Simulation summary

Formula & Symmetry & System & Theory & Remark & Result \\
\hline
ordered Ta$_{0.5}$Nb$_{0.5}$CuAl & Amm2, orthorhombic & neutral Nb-site vacancy, 36-atom cell, from the pure elements & HSE06 hybrid DFT & doubtful: it includes the strain energy of another functional's geometry & formation energy 3.2 eV \\
Sr$_{2}$Ca$_{2}$SO$_{3}$ & Imm2, orthorhombic & - & vdW-DF-C09 & - & hole mass (harmonic mean over directions) 1.104 m_e \\